DFT results

Crystal  Space group  Case  Theory  Remark  Result
CoCu2Al4  -  (100) film, about 12 Å thick (on the ordered crystal's own axes), with In for the outermost Al  r2SCAN  -  theoretical band-gap energy 0.0 eV
Rh3Ir7(110) surface  C2/m  11.0 Å slab  r2SCAN  -  electron work function 5.3 eV
Pt8Ge  I4/mmm  (001) surface, 7.9 Å film  HSE06  -  electronic DOS in a window of about ±0.2 eV centered on the Fermi energy 0.526 states/eV per atom
ScGa3Al3N7  Cm  neutral N vacancy (site 5 of 7), 42-atom cell  DD-RSH-CAM  doubtful  theoretical largest eigenvalue gap in the neighborhood of the Fermi level 1.721 eV